First-principles data

We ran DFT (PBEsol) on willemite-II silicon nitride and found that its energy relative to the P63/m structure is 83.98 meV/atom.